Calculated properties

formula	system	theory	remark	result
a free-standing (110) film of 8 cation layers cut from monoclinic (P21/c) ZrO2	with 3 × (O added as a peroxide) on each face per 39 Å² cell	r²SCAN+rVV10	not checked against measurements	bulk-referenced out-of-plane strain between cation planes 1 and 2 (labeled from the surface, two-face average) -8.2 %; bulk-referenced out-of-plane strain between cation planes 2 and 3 (labeled from the surface, two-face average) 2.7 %; bulk-referenced out-of-plane strain between cation planes 3 and 4 (labeled from the surface, two-face average) -0.7 %; bulk-referenced out-of-plane strain between cation planes 4 and 5 (labeled from the surface, two-face average) 0.5 %
isolated slab with 8 metal-atom layers built from bulk ferroelectric Pca21 Hf0.5Zr0.5O2 in the (101) orientation	spontaneous polarization along c, Hf/Zr/Hf/Zr plane sequence, 3 H2O/37 Å² adsorbed on each face, 1 H⁺/37 Å² shifted from the + face to the − face	r²SCAN+rVV10	not checked against measurements	cation layer 1–2 spacing change vs. bulk (layer 1 at the positive polar face) -9.7 %; cation layer 2–3 spacing change vs. bulk (layer 1 at the positive polar face) 4.9 %; cation layer 3–4 spacing change vs. bulk (layer 1 at the positive polar face) -2.1 %; cation layer 4–5 spacing change vs. bulk (layer 1 at the positive polar face) 0.5 %; cation layer 5–6 spacing change vs. bulk (layer 1 at the positive polar face) -0.8 %; cation layer 6–7 spacing change vs. bulk (layer 1 at the positive polar face) 1.2 %
M-phase (P21/c) HfO2 (010) film with 6 layers of metal ions and vacuum on both sides	each face losing 2 O per 26 Å² and gaining 2 F for every O lost	r²SCAN+rVV10	not checked against measurements	bulk-referenced out-of-plane strain between cation planes 1 and 2 (labeled from the surface, two-face average) 0.6 %; bulk-referenced out-of-plane strain between cation planes 2 and 3 (labeled from the surface, two-face average) 0.1 %; bulk-referenced out-of-plane strain between cation planes 3 and 4 (labeled from the surface, two-face average) 0.0 %